First-principles data

HSE06 hybrid DFT predicts that Pd₂SiGeS₆ (No. 8) (remark: doubtful: it includes the strain energy of another functional's geometry) has an E_mix (ref. PdGeS₃ and PdSiS₃, both C2/m) of 0.786 meV per atom.